First-principles data

Crystal & Case & Method & Remark & Bader charge on C in the core-hole state, including the charge of the hole [e] & Number of electrons gained by the adsorbate on core-hole formation from Bader analysis, which overestimates the charge transfer \\
\hline
adsorbate-free Ge(100) with buckled Ge-Ge dimers in a p(2×2) arrangement & C atom (bonded to H, 2 C and Co; one of 5 alike) of intact adsorbed CoCp(CO)2, 0.78 nm⁻² coverage & r2SCAN on r2SCAN+rVV10 geometries & less sure, as electrons probably drifted into a level that the hole pulls down & -1.23 & 0.40 \\